| Formula | Space group | System | Theory | Result |
|---|---|---|---|---|
| Sr2HfZrO6 | I4/m | under biaxial strain of -0.8% in the (001) plane | PBEsol | energy difference ΔE with respect to the unstrained lattice 1.838 meV atom⁻¹; avg. in-plane stress (+ = tension) -2.485 GPa |
| InSb-I | - | under biaxial strain of +1% in the (001) plane | PET-OMat-S (machine-learned potential) | energy difference ΔE with respect to the unstrained lattice 0.819 meV atom⁻¹; avg. in-plane stress (+ = tension) 0.368 GPa |
| Ge4SSe2Te | Pm | +2% uniaxial strain along [100], other dimensions held | rev-vdW-DF2 | energy difference ΔE with respect to the unstrained lattice 0.906 meV atom⁻¹; uniaxial stress (+ tensile, − compressive) 0.682 GPa |
| LaScTa2O8 | Cm | +0.75% [001] uniaxial strain | SevenNet-0 (machine-learned potential) | energy difference ΔE with respect to the unstrained lattice 0.307 meV atom⁻¹; uniaxial stress (+ tensile, − compressive) 0.931 GPa |